First-principles data

KMnS2 (potassium manganese sulfide) (space group I-42d) by r²SCAN => largest atomic moment 3.39 μB, magnetisation 0.00 T, lead of parallel spins over the best other order -22 meV per magnetic atom